Simulation summary

DFT (PBEsol) run on HfVGa (Imma, no. 74) finished: enthalpy of formation = -0.36 eV per atom
GAM run on CaMgTl2Cl6 (R-3, no. 148) finished: enthalpy of formation = -1.67 eV per atom
MACE-MPA-0 (machine-learned potential) run on CuZr3N (Pmmm) finished: volume per atom = 17.2 Å^3/atom
M06-SX run on ScCa2BiO6 (R3), +1.12% shear strain between [0001] and [11-20] finished: calculated E_gap = 4.42 eV
r2SCAN meta-GGA run on MgH2CdO2Cl2 (P3m1, no. 156) finished: volume per atom = 14.1 Å^3/atom
HSE12s run on SbAlB2P4 (Pm, no. 6), keeping the GaAlB2P4 lattice finished: calculated E_gap = 0.00 eV
DFT (PBEsol) run on Fe9Ge (C2/m, no. 12), at a pressure of 20 GPa finished: net magnetic moment μ = 1.67 Bohr magnetons per atom
DFT (PBEsol) run on Cd3ZnSe4 (P3m1, no. 156) finished: volume per atom = 26.7 Å^3/atom